Task: estimate the HSE06 result for Hf$_{0.5}$Zr$_{0.5}$O$_{2}$ (Pca2₁) doped with Ge at 6.25% of the cation sublattice (mechanically free, single Hf$_{15}$Zr$_{15}$Ge$_{2}$O$_{64}$ SQS, monodomain, long axis as 1, polarization as 3, sign of P taken from the fluorite reference) (remark: not checked against measurements).
Answer: elastic constant C11 258 GPa, elastic constant C22 388 GPa, elastic constant C33 388 GPa, elastic constant C23 131 GPa, elastic constant C13 67 GPa and elastic constant C12 103 GPa

Task: estimate the r2SCAN result for w-Al$_{0.83}$Sc$_{0.17}$N:Lu with Lu at 4.17% of cation sites (σ = 0, monodomain, single SQS configuration, Al$_{38}$Sc$_{8}$Lu$_{2}$N$_{48}$) (remark: not checked against measurements).
Answer: elastic constant C11 335 GPa, elastic constant C12 141 GPa, elastic constant C13 124 GPa, elastic constant C33 275 GPa and elastic constant C44 104 GPa

Q: What does HSE06 give for polar Pca2₁ Hf$_{0.5}$Zr$_{0.5}$O$_{2}$ containing La on 12.5% of cation sites together with compensating O-site vacancies on 3.12% of O sites (mechanically free, single Hf$_{14}$Zr$_{14}$La$_{4}$O$_{62}$ SQS, monodomain, long axis as 1, polarization as 3, sign of P taken from the fluorite reference) (remark: not checked against measurements; the polar phase is strongly distorted)?
A: The elastic constant C11 is 288 GPa, the elastic constant C22 is 357 GPa, the elastic constant C33 is 371 GPa, the elastic constant C23 is 129 GPa, the elastic constant C13 is 102 GPa and the elastic constant C12 is 113 GPa.

Task: estimate the r2SCAN+rVV10 result for wurtzite GaN co-doped with Li (16.7% of cation sites) and Nb (16.7% of cation sites) (σ = 0, monodomain, single SQS configuration, Ga$_{32}$Li$_{8}$Nb$_{8}$N$_{48}$) (remark: not checked against measurements; the gap is narrow, which makes responses unsure).
Answer: elastic constant C11 248 GPa, elastic constant C12 113 GPa, elastic constant C13 85 GPa, elastic constant C33 198 GPa and elastic constant C44 71 GPa

Task: estimate the LDA result for w-ZnO:Mg with Mg at 33.3% of cation sites ((0001) film, biaxial strain ε = 0%, one Zn$_{32}$Mg$_{16}$O$_{48}$ quasirandom cell, no domain walls) (remark: not checked against measurements).
Answer: elastic constant C11 214 GPa, elastic constant C12 128 GPa, elastic constant C13 115 GPa, elastic constant C33 206 GPa and elastic constant C44 42 GPa

Q: What does r2SCAN+rVV10 give for polar Pca2₁ ZrO$_{2}$ containing Co on 3.12% of cation sites together with compensating O-site vacancies on 1.56% of O sites (mechanically free, single Zr$_{31}$CoO$_{63}$ SQS, monodomain, long axis as 1, polarization as 3, sign of P taken from the fluorite reference) (remark: not checked against measurements)?
A: The elastic constant C11 is 354 GPa, the elastic constant C22 is 371 GPa, the elastic constant C33 is 371 GPa, the elastic constant C23 is 123 GPa, the elastic constant C13 is 107 GPa and the elastic constant C12 is 138 GPa.

Task: estimate the r2SCAN result for w-GaN:Lu with Lu at 25% of cation sites (σ = 0, monodomain, single SQS configuration, Ga$_{36}$Lu$_{12}$N$_{48}$) (remark: not checked against measurements).
Answer: elastic constant C11 278 GPa, elastic constant C12 131 GPa, elastic constant C13 115 GPa, elastic constant C33 259 GPa and elastic constant C44 77 GPa